Simulation summary

Mg2BeZnSe4 [I-42m] was studied in HISS+SOC, where its theoretical band gap equals 3.65 eV.
Zn3HgSSe2Te [Pmm2] was studied in PET-OMAD-S (machine-learned potential), where its volume equals 24.4 Å³/atom.
fluorine [Fmmm] (P = 3 GPa) was studied in RS-DDH, where its theoretical smallest direct gap equals 9.763 eV.
Zr2NiGe [P21/m] was studied in SevenNet-0 (machine-learned potential) (remark: doubtful: it relaxed to a cell whose proportions differ from the given one's by over 8%), where its formation energy equals -0.70 eV/atom.
ordered Sc0.5Ga0.5N [R-3m] (uniaxially strained by -1% along [0001]) was studied in PBEsol (remark: without LO-TO splitting), where its highest zone-center phonon equals 642 cm-1.
Within PET-OMat-S (machine-learned potential), ordered ZnS0.6Se0.2Te0.2 [R3m] (+3% equibiaxial strain in (10-10), other strain components zero) (remark: without LO-TO splitting) is found to have a highest zone-center phonon of 292 cm-1.
ordered Mg0.5Cd0.5S0.5Se0.5 [R3m] (-1.5% isotropic strain within the (0001) plane) was studied in r2SCAN, where its lattice constant a equals 4.102 Å, its lattice constant c equals 20.77 Å, its density equals 4.078 g/cm³, its mean distance to the nearest neighbour equals 2.515 Å, its shortest distance from S to its first shell of neighbours equals 2.477 Å and its longest distance from S to its first shell of neighbours equals 2.540 Å.
Within PET-MAD-S 1.6 (machine-learned potential), KVBrCl5 [Imm2] is found to have an elastic Debye temperature of 205.1 K.
K2YBiS4 [P2/m] (uniaxially strained by +1.5% along [100]) was studied in r2SCAN+D3(BJ), where its volume equals 26.2 Å³/atom.
Within r2SCAN, YPt3P [P4mm] (-2% isotropic strain within the (001) plane) (remark: without LO-TO splitting) is found to have a highest zone-center phonon of 448 cm-1.
Within PBEsol, CsKNaP [P-3m1] (remark: doubtful: it relaxed to a cell whose proportions differ from the given one's by over 8%) is found to have an elastic Debye temperature of 167.1 K.
AuAlS2 [I-42d] was studied in TM, where its formation energy equals -0.54 eV/atom.
Within PET-MAD-S 1.6 (machine-learned potential), half-Heusler ScPtSb [F-43m] (-3% biaxial strain in the (110) plane, other dimensions held) is found to have an energy relative to the unstrained cell of 35.04 meV/atom and a mean in-plane stress, positive in tension of -9.387 GPa.
Within PBEsol, CsRb2ReO4 [I-4] (remark: without LO-TO splitting) is found to have a highest zone-center phonon of 846 cm-1.
Within HSE06, MgCd6SeTe6 [R3m] is found to have an electron effective mass of 0.11 m_e.
Within HSE06, antiperovskite Sr3SnO [Pm-3m] is found to have a volume of 27.3 Å³/atom.